{"compound": "dissociation of adsorbed CH₂C(C)C(CH₃)CO into adsorbed CHC(C)C(CH₃)CO and H on Ru(101̄5)", "method": "harmonic transition-state theory on RPBE//rev-vdW-DF2", "remark": "the barrier may be far too high, as the path may not begin at the reactant's lowest pose", "log10 of the forward rate coefficient in s⁻¹ at 200 °C": 8.1, "log10 of the forward rate coefficient in s⁻¹ at 300 °C": 9.2, "log10 of the forward rate coefficient in s⁻¹ at 400 °C": 10.0, "300 °C reverse rate constant per site at unit coverages, log10(k/s⁻¹)": 6.3}
{"compound": "decomposition of surface-bound MoF₆ to surface-bound MoF₅ and F on Mo(110) with 14.3 coadsorbed Zn atoms per nm²", "system": "in-plane cell area 1.12 nm²", "method": "harmonic transition-state theory on optB88-vdW//rev-vdW-DF2", "remark": "the same calculation in rev-vdW-DF2 missed its lab check on clean surfaces' barriers; DFT didn't follow the whole path; may be too fast, as any rise to the separated fragments isn't counted", "log10 of the forward rate coefficient in s⁻¹ at 200 °C": 3.4, "log10 of the forward rate coefficient in s⁻¹ at 300 °C": 4.9, "log10 of the forward rate coefficient in s⁻¹ at 400 °C": 5.9, "log10 of the reaction probability per gas-surface collision at 300 °C": 0.0}
{"compound": "reaction Rh(EtCp)* → Rh(cyclo[C(CHCH3)CHCHCHCH])* + H* on Rh(111) precovered with 3.0 I per nm²", "system": "in-plane cell area 1.01 nm²", "method": "harmonic transition-state theory on RPBE//rev-vdW-DF2", "log10 of the forward rate coefficient in s⁻¹ at 200 °C": 1.1, "log10 of the forward rate coefficient in s⁻¹ at 300 °C": 3.1, "log10 of the forward rate coefficient in s⁻¹ at 400 °C": 4.5, "300 °C reverse rate constant per site at unit coverages, log10(k/s⁻¹)": 7.0}
{"compound": "the reaction CH3CHC(O)CHCCC* + O* → CH2CHC(O)CHCCC* + OH* on Ir(211)", "method": "harmonic transition-state theory on rev-vdW-DF2", "remark": "this method missed its lab check on barriers", "200 °C forward rate constant per site at unit coverages, log10(k/s⁻¹)": -6.9, "300 °C forward rate constant per site at unit coverages, log10(k/s⁻¹)": -3.5, "400 °C forward rate constant per site at unit coverages, log10(k/s⁻¹)": -1.1, "300 °C reverse rate constant per site at unit coverages, log10(k/s⁻¹)": -5.0}